With HSE, we obtain for orthorhombic perovskite yttrium scandate an E_f of -3.70 eV/atom.
Calculations on Al2GeS (space group #115) with r²SCAN yield an E_f of -0.48 eV/atom.
Calculations on Os3Ta (space group #221) with r²SCAN yield an E_f of -0.15 eV/atom.
Calculations on Sr2Sb2O7 (space group Imma) with r²SCAN yield an E_f of -2.33 eV/atom.
Calculations on BaPd3Ag2 (space group Cmmm) with r²SCAN yield an E_f of -0.37 eV/atom.
Calculations on VNa2O3 (space group #62) with r2SCAN+rVV10 yield an E_f of -2.36 eV/atom.
Calculations on Hf2Sc3N4 (space group #12) with r²SCAN yield an E_f of -1.87 eV/atom.
Calculations on ordered Ga0.5Al0.5N (space group #156) with r²SCAN yield an E_f of -1.13 eV/atom.
With optB86b-vdW, we obtain for Ca4S3 (space group #166) an E_f of -1.95 eV/atom.
With r²SCAN, we obtain for ZrSnTe4 (space group Cmc21) an E_f of -0.65 eV/atom.
With r²SCAN, we obtain for FeMnZr (space group #38) an E_f of -0.14 eV/atom.
Calculations on Bi3Pt (space group #204) with r²SCAN yield an E_f of -0.17 eV/atom.
With r2SCAN+rVV10, we obtain for BiSnO2Cl (space group I4mm) an E_f of -1.47 eV/atom.
With GGA-PBEsol, we obtain for Ta5N6 (space group #193) an E_f of -1.31 eV/atom.
With r2SCAN+rVV10, we obtain for Sc3PTe3 (space group #11) an E_f of -1.46 eV/atom.
With PBE0, we obtain for K8Li8Pb7RhF48 (space group C2) an E_f of -2.49 eV/atom.